| Formula | Symmetry | Method | DOS within ~0.4 eV of E_F [states/eV per atom] |
|---|---|---|---|
| ScIBr | P2₁/m | DFT (LDA) | 0.727 |